Calculated properties

crystal; case; method; remark; thermochemical threshold energy at 0 K [eV]
the gas-phase dissociative electron attachment e⁻ + SiCl2(NH2)2 → SiCl(NH2)2 + Cl⁻; -; r²SCAN-D4//ωB97X-D3(BJ); not checked against measurements; 1.24
gas-phase dissociative ionization e⁻ + WO2(NEtMe)2 → WO(NEtMe)2⁺ + O + 2 e⁻; -; r²SCAN-D4//ωB97X-D3(BJ); not checked against measurements; 13.45
the gas-phase dissociative ionization e⁻ + GeMeBr2 → GeBr2 + CH3⁺ + 2 e⁻; -; ωB97M-V//ωB97X-D3(BJ); not checked against measurements; 11.02
gas-phase dissociative electron attachment e⁻ + GeMe2(OMe)2 → GeMe2(OMe) + OCH3⁻; -; r²SCAN-D4//ωB97X-D3(BJ); not checked against measurements; 2.37
gas-phase dissociative electron attachment e⁻ + AcOnBu → CH3CH2CH2CHOC(O)CH3⁻ + H; parent molecule: butyl acetate; B2GP-PLYP-D3(BJ)//ωB97X-D3(BJ); not checked against measurements; 3.61
gas-phase dissociative ionization e⁻ + SiCpCl2 → SiCpCl⁺ + Cl + 2 e⁻; -; PBE0-D3(BJ)//ωB97X-D3(BJ); not checked against measurements; 10.53
the gas-phase ion-pair formation e⁻ + InH(NEtMe) → InH⁻ + NEtMe⁺ (rearranged) + e⁻; -; B2GP-PLYP-D3(BJ)//ωB97X-D3(BJ); not checked against measurements; 6.05
the gas-phase dissociative ionization e⁻ + SbH2(NMe2) → SbH(NMe2)⁺ + H + 2 e⁻; -; CCSD(T)//ωB97X-D3(BJ); not checked against measurements; 9.30
gas-phase dissociative ionization e⁻ + Mg(tBu)Cl → Mg(tBu) + Cl⁺ + 2 e⁻; -; B2GP-PLYP-D3(BJ)//ωB97X-D3(BJ); not checked against measurements; 17.62
gas-phase dissociative electron attachment e⁻ + nPrSH → C2H5⁻ + CH2SH; parent molecule: 1-propanethiol; B2GP-PLYP-D3(BJ)//ωB97X-D3(BJ); not checked against measurements; 3.74
the gas-phase ion-pair formation e⁻ + SiI → Si⁺ + I⁻ + e⁻; -; CCSD(T)//ωB97X-D3(BJ); not checked against measurements; 8.13
gas-phase ion-pair formation e⁻ + InMe(OtBu) → In(OtBu)⁺ + CH3⁻ + e⁻; -; r²SCAN-D4//ωB97X-D3(BJ); not checked against measurements; 8.83